Computed values

Formula  Symmetry  Method  Result
MgScGa6  P4/mmm, #123  MACE-MPA-0 (machine-learned potential)  second-order elastic constant C44 19.76 GPa; ν (Hill average) 0.353; isotropic aggregate V_P 4.037 km/s; S-wave velocity of the polycrystalline material 1.922 km/s; elastic-constant Debye temperature T_D 245.1 K
LiTiIrSn  F-43m, #216  AM05  second-order elastic constant C44 102.8 GPa; ν (Hill average) 0.294; isotropic aggregate V_P 5.087 km/s; S-wave velocity of the polycrystalline material 2.747 km/s; elastic-constant Debye temperature T_D 368.7 K
Sb4Se3  R-3m, #166  rVV10  second-order elastic constant C44 26.06 GPa; ν (Hill average) 0.272
MoFe3Si2  P4/mmm  MACE-MPA-0 (machine-learned potential)  second-order elastic constant C44 139.1 GPa; ν (Hill average) 0.261; isotropic aggregate V_P 7.027 km/s; S-wave velocity of the polycrystalline material 3.995 km/s; elastic-constant Debye temperature T_D 594.4 K
LaCu2GeSi  I4mm  PET-OMat-S (machine-learned potential)  second-order elastic constant C44 69.02 GPa; ν (Hill average) 0.246; isotropic aggregate V_P 5.119 km/s; S-wave velocity of the polycrystalline material 2.971 km/s; elastic-constant Debye temperature T_D 376.7 K
Mg3BN3  P4/mmm, #123  PET-OMat-S (machine-learned potential)  second-order elastic constant C44 35.92 GPa; ν (Hill average) 0.287
LaZnAsO  R-3m  MACE-MPA-0 (machine-learned potential)  second-order elastic constant C44 39.26 GPa; ν (Hill average) 0.300; isotropic aggregate V_P 4.764 km/s; S-wave velocity of the polycrystalline material 2.545 km/s; elastic-constant Debye temperature T_D 314.1 K
Zn2SnGeN4  I-4, #82  PET-MAD-S 1.6 (machine-learned potential)  second-order elastic constant C44 126.1 GPa; ν (Hill average) 0.278; isotropic aggregate V_P 6.557 km/s; S-wave velocity of the polycrystalline material 3.634 km/s; elastic-constant Debye temperature T_D 521.1 K
BaSrSbI  R3m, #160  PET-OMat-S (machine-learned potential)  second-order elastic constant C44 10.27 GPa; ν (Hill average) 0.266; isotropic aggregate V_P 2.763 km/s; S-wave velocity of the polycrystalline material 1.560 km/s; elastic-constant Debye temperature T_D 146.3 K
CdHg6Se7  R3m, #160  Stillinger-Weber (force field)  second-order elastic constant C44 18.25 GPa; ν (Hill average) 0.327; isotropic aggregate V_P 3.163 km/s; S-wave velocity of the polycrystalline material 1.605 km/s; elastic-constant Debye temperature T_D 176.2 K
Sc2RuIr  Fm-3m, #225  PBEsol  second-order elastic constant C44 72.75 GPa; ν (Hill average) 0.300; isotropic aggregate V_P 5.299 km/s; S-wave velocity of the polycrystalline material 2.831 km/s; elastic-constant Debye temperature T_D 373.5 K
La2PtZnSi2  P-6m2, #187  PET-OMAD-S (machine-learned potential)  second-order elastic constant C44 39.84 GPa; ν (Hill average) 0.289; isotropic aggregate V_P 4.255 km/s; S-wave velocity of the polycrystalline material 2.317 km/s; elastic-constant Debye temperature T_D 275.7 K
Sc3Ir2Zn  P4/mmm, #123  PET-OMAD-S (machine-learned potential)  second-order elastic constant C44 82.37 GPa; ν (Hill average) 0.297; isotropic aggregate V_P 4.571 km/s; S-wave velocity of the polycrystalline material 2.457 km/s; elastic-constant Debye temperature T_D 319.1 K
KSrBiI6  P312, #149  MACE-MPA-0 (machine-learned potential)  second-order elastic constant C44 2.67 GPa; ν (Hill average) 0.349; isotropic aggregate V_P 1.703 km/s; S-wave velocity of the polycrystalline material 0.819 km/s; elastic-constant Debye temperature T_D 73.84 K
LaMo2Si2C  P4/mmm, #123  PET-OMAD-S (machine-learned potential)  second-order elastic constant C44 80.07 GPa; ν (Hill average) 0.262; isotropic aggregate V_P 6.364 km/s; S-wave velocity of the polycrystalline material 3.614 km/s; elastic-constant Debye temperature T_D 474.7 K
In3B2P2Sb3  R3m, #160  PET-OMAD-S (machine-learned potential)  second-order elastic constant C44 22.63 GPa; ν (Hill average) 0.376; hardness (Vickers, empirical estimate) 2.230 GPa; isotropic aggregate V_P 3.651 km/s; S-wave velocity of the polycrystalline material 1.628 km/s; elastic-constant Debye temperature T_D 190.5 K